{"formula": "C3STa6", "sg": "R-3m", "xc": "r2SCAN+rVV10", "atomic volume [A^3/atom]": 14.2}
{"formula": "K6MnTe4", "sg": "P6_3mc", "xc": "r2SCAN+rVV10", "ΔEf [eV per atom]": -1.16}
{"formula": "Cu2F12K3Mn2", "sg": "P2", "xc": "r2SCAN+U", "FM stabilisation energy against the most favourable competing order [meV per magnetic atom]": 32}
{"formula": "Br6Cs2InK", "sg": "Fm-3m", "xc": "r2SCAN+rVV10", "theoretical density [g cm⁻³]": 4.00, "crystal binding energy relative to isolated atoms [eV per atom]": 3.06}